Computed values

MoPt2Ge3 [Pmc21], neutral Ge vacancy (next to 2 Ge, 1 Mo and 5 Pt), 24-atom cell by r²SCAN → mean outward displacement of first-shell atoms from the defect site -0.031 angstrom, max. displacement of host atoms 0.097 angstrom